Crystal, Space group, Case, Method, Remark, Result
LaZnF5, "C2/c, no. 15", -, r2SCAN, -, root-mean-square displacement of fluorine atoms along a at 298 K 0.162 Å; rms displacement u_rms of F along [010] at T = 298 K 0.164 Å; 298 K rms displacement ⟨u_c²⟩^(1/2) of fluorine atoms 0.164 Å
BaSr4Fe5O15, "P4/mmm, no. 123", -, r²SCAN+U, -, rms atomic displacement of barium per Cartesian direction at 298 K 0.064 Å; rms atomic displacement of strontium per Cartesian direction at 298 K 0.076 Å; rms atomic displacement of iron per Cartesian direction at 298 K 0.057 Å; rms atomic displacement of oxygen per Cartesian direction at 298 K 0.089 Å
chalcopyrite MgSnP2, -, holes, HSE06+SOC, -, S at carrier concentration 1e+18 cm⁻³ and T = 300 K 497 uV/K; S at carrier concentration 1e+19 cm⁻³ and T = 300 K 311 uV/K; S at carrier concentration 1e+20 cm⁻³ and T = 300 K 165 uV/K; S at carrier concentration 1e+21 cm⁻³ and T = 300 K 62 uV/K
BiMg2ZrO6, R3, -, r²SCAN and HSE06, -, static dielectric constant ε_0 20.5
Zn3GaRhO6, "R3m, no. 160", electrons, r²SCAN+SOC, "The undoped crystal's own electrons and holes change the coefficient by 10 μV/K or more up to 10¹⁸ per cm³ at 900 K, and the second set's often at heavier doping and lower temperature too. Those values hang on the gap, and on giving electrons and holes the same relaxation time. r2SCAN usually makes a gap too narrow. HSE06 gives these bands a gap of 2.30 eV", S at carrier concentration 1e+18 cm⁻³ and T = 900 K -436 uV/K; S at carrier concentration 1e+19 cm⁻³ and T = 900 K -302 uV/K; S at carrier concentration 1e+20 cm⁻³ and T = 900 K -128 uV/K
2H-copper indium oxide, "P63/mmc, no. 194", -, r2SCAN, -, rms atomic displacement of copper per Cartesian direction at 0 K 0.050 Å; rms atomic displacement of indium per Cartesian direction at 0 K 0.034 Å; rms atomic displacement of oxygen per Cartesian direction at 0 K 0.053 Å
AgInTeS, "Cc, no. 9", -, r²SCAN+rVV10, -, E_hull 34 meV per atom; cohesive energy E_c 3.27 eV per atom; mass density 5.58 g/cm³; formation energy with SOC -0.419 eV per atom
CsGa(SeO3)2, "C2/m, no. 12", -, HSE06, -, optical dielectric constant 2.95; optical refractive index 1.72; birefringence magnitude 0.112; normal-incidence reflectance below the band gap 0.070; electronic polarizability 15.7 Å³ per formula unit
Ba2HfS4, I4/mmm, holes, HSE06+SOC, -, maximum PF/τ at 300 K 22 ×10¹⁰ W/(m K² s); maximum PF/τ at 600 K 45 ×10¹⁰ W/(m K² s); maximum PF/τ at 900 K 57 ×10¹⁰ W/(m K² s)
perovskite terbium chromite, -, temperature: 300 K, r²SCAN+U, -, wavenumber below which vibrational modes carry 50% of the heat current 65 cm-1; wavenumber below which vibrational modes carry 90% of the heat current 230 cm-1
MnSnF6, R-3, at 300 K, r²SCAN+U, -, cubic anharmonic force as a percentage of the harmonic force at classical thermal displacements 20; percentage contribution of four-phonon processes to the scattering of heat-carrying phonons 19; percentage contribution of tunneling to thermal conductivity 10
2H-lead iodide, "P-3m1, no. 164", temperature: 300 K, r²SCAN+rVV10, -, phonon frequency below which 50% of the heat is carried for a grain size of 100 nm 25 cm-1; phonon frequency below which 90% of the heat is carried for a grain size of 100 nm 87 cm-1